First-principles data

crystal, symmetry, system, method, remark, result
NbSn2S3Se3, P3m1, "-4.5% biaxial strain in the (0001) plane, other dimensions held", r2SCAN+rVV10, doubtful: it includes the strain energy of another functional's geometry, strain energy 78.44 meV/atom
Dion–Jacobson layered perovskite CsLaNb2O7, -, "under uniaxial strain of +2.25% in the [001] direction, other dimensions fixed", GGA-PBEsol, -, strain energy 1.849 meV/atom; uniaxial stress (tension positive) 1.911 GPa
CoCuAl5, "Cm, no. 8", under uniaxial strain of -1.2% in the [010] direction, MACE-MPA-0 (machine-learned potential), -, strain energy 0.973 meV/atom; uniaxial stress (tension positive) -1.875 GPa
MnFeCo3Ni3, P-4m2, -1% biaxial strain in the (001) plane, SevenNet-0 (machine-learned potential), -, strain energy 0.873 meV/atom; mean in-plane normal stress in the tension-positive convention -1.278 GPa
Ba2LaSbO6, "R-3, no. 148", shear strain of +2.25% between the [1-100] and [11-20] directions, GGA-PBEsol, -, strain energy 0.797 meV/atom; shear stress component 0.788 GPa
MnP-type PtGe, Pnma, +2% uniaxial strain along [010], PET-OMAD-S (machine-learned potential), -, strain energy 1.583 meV/atom; uniaxial stress (tension positive) 1.669 GPa
TiWO5, "Pmc21, no. 26", (001)-plane biaxial strain: -1%, PET-OMAD-S (machine-learned potential), -, strain energy 0.453 meV/atom; mean in-plane normal stress in the tension-positive convention -0.455 GPa
RuRh, "P2/m, no. 10", (010)-plane biaxial strain: +0.75%, rev-vdW-DF2, doubtful: it includes the strain energy of another functional's geometry, strain energy 6.851 meV/atom